2H-ZnS, carbon interstitial defect by the study of a defect (r²SCAN, against HSE06's band edges) => mid-gap defect formation energy in the most favourable chemical-potential limit 5.49 eV, ΔEf of the interstitial (EF at mid-gap, μ of the pure element) 5.49 eV
Si2ON2 (Cmc21), antimony at the silicon position by the study of a defect (r²SCAN, against HSE06's band edges, with one trapped carrier's self-interaction removed) => mid-gap defect formation energy in the most favourable chemical-potential limit 4.92 eV